Task: estimate the r2SCAN meta-GGA result for Ca2AgZn4Si3 (P-4m2).
Answer: ωp 4.32 eV, r.m.s. Fermi speed 7.53 ×10⁵ m/s, product of resistivity and mean free path 21.4 ×10⁻¹⁶ Ω m², ħω_p,min 2.61 eV, maximum Drude plasma frequency 4.96 eV and product of bulk resistivity and mean free path (ρ0λ) along the optimal axis 16.5 ×10⁻¹⁶ Ω m²

Q: What does r2SCAN meta-GGA give for Y2MgZrN (P4/mmm, No. 123)?
A: The ωp is 3.28 eV, the r.m.s. Fermi speed is 3.75 ×10⁵ m/s, the product of resistivity and mean free path is 18.7 ×10⁻¹⁶ Ω m², the ħω_p,min is 3.21 eV, the maximum Drude plasma frequency is 3.42 eV and the product of bulk resistivity and mean free path (ρ0λ) along the optimal axis is 18.0 ×10⁻¹⁶ Ω m².

Task: estimate the r2SCAN meta-GGA result for Y3Rh2B2N3 (I4/mmm, No. 139).
Answer: ωp 3.00 eV, r.m.s. Fermi speed 3.97 ×10⁵ m/s, product of resistivity and mean free path 27.2 ×10⁻¹⁶ Ω m², ħω_p,min 2.67 eV, maximum Drude plasma frequency 3.16 eV and product of bulk resistivity and mean free path (ρ0λ) along the optimal axis 22.8 ×10⁻¹⁶ Ω m²

Q: What does r2SCAN meta-GGA give for AuSb (Fm-3m)?
A: The ωp is 9.98 eV, the r.m.s. Fermi speed is 13.8 ×10⁵ m/s and the product of resistivity and mean free path is 7.01 ×10⁻¹⁶ Ω m².

Task: estimate the r2SCAN meta-GGA result for AgGeIrO6 (C2/c, No. 15).
Answer: ωp 0.67 eV, r.m.s. Fermi speed 1.42 ×10⁵ m/s, product of resistivity and mean free path 164 ×10⁻¹⁶ Ω m², ħω_p,min 0.45 eV, maximum Drude plasma frequency 0.80 eV and product of bulk resistivity and mean free path (ρ0λ) along the optimal axis 116 ×10⁻¹⁶ Ω m²

Task: estimate the r2SCAN meta-GGA result for Sc2W4Al3C3 (C2/c).
Answer: ωp 2.17 eV, r.m.s. Fermi speed 2.19 ×10⁵ m/s, product of resistivity and mean free path 24.6 ×10⁻¹⁶ Ω m², ħω_p,min 2.03 eV, maximum Drude plasma frequency 2.31 eV and product of bulk resistivity and mean free path (ρ0λ) along the optimal axis 21.6 ×10⁻¹⁶ Ω m²

Task: estimate the r2SCAN meta-GGA result for ScMgTl2 (P4/mmm).
Answer: ωp 5.20 eV, r.m.s. Fermi speed 8.19 ×10⁵ m/s, product of resistivity and mean free path 15.8 ×10⁻¹⁶ Ω m², ħω_p,min 5.07 eV, maximum Drude plasma frequency 5.26 eV and product of bulk resistivity and mean free path (ρ0λ) along the optimal axis 15.7 ×10⁻¹⁶ Ω m²

Task: estimate the r2SCAN meta-GGA result for Ba2Mg4ZnIn3 (P-4m2).
Answer: ωp 4.11 eV, r.m.s. Fermi speed 5.46 ×10⁵ m/s, product of resistivity and mean free path 17.2 ×10⁻¹⁶ Ω m², ħω_p,min 3.60 eV, maximum Drude plasma frequency 4.33 eV and product of bulk resistivity and mean free path (ρ0λ) along the optimal axis 15.2 ×10⁻¹⁶ Ω m²

Task: estimate the r2SCAN meta-GGA result for TaPd2Ag (P4/mmm, No. 123).
Answer: ωp 5.87 eV, r.m.s. Fermi speed 6.33 ×10⁵ m/s, product of resistivity and mean free path 9.73 ×10⁻¹⁶ Ω m², ħω_p,min 5.56 eV, maximum Drude plasma frequency 6.02 eV and product of bulk resistivity and mean free path (ρ0λ) along the optimal axis 8.94 ×10⁻¹⁶ Ω m²

Task: estimate the r2SCAN meta-GGA result for TiIrSn (Pnma).
Answer: ωp 2.80 eV, r.m.s. Fermi speed 3.12 ×10⁵ m/s, product of resistivity and mean free path 20.7 ×10⁻¹⁶ Ω m², ħω_p,min 2.73 eV, maximum Drude plasma frequency 2.91 eV and product of bulk resistivity and mean free path (ρ0λ) along the optimal axis 19.9 ×10⁻¹⁶ Ω m²

Q: What does r2SCAN meta-GGA give for Sc2Ru3Ga2 (C2/m)?
A: The ωp is 2.43 eV, the r.m.s. Fermi speed is 3.61 ×10⁵ m/s, the product of resistivity and mean free path is 32.7 ×10⁻¹⁶ Ω m², the ħω_p,min is 2.22 eV, the maximum Drude plasma frequency is 2.66 eV and the product of bulk resistivity and mean free path (ρ0λ) along the optimal axis is 29.2 ×10⁻¹⁶ Ω m².

Q: What does r2SCAN meta-GGA give for PdPt6Sn (P4/mmm, No. 123)?
A: The ωp is 5.12 eV, the r.m.s. Fermi speed is 3.88 ×10⁵ m/s, the product of resistivity and mean free path is 8.04 ×10⁻¹⁶ Ω m², the ħω_p,min is 5.10 eV, the maximum Drude plasma frequency is 5.13 eV and the product of bulk resistivity and mean free path (ρ0λ) along the optimal axis is 8.04 ×10⁻¹⁶ Ω m².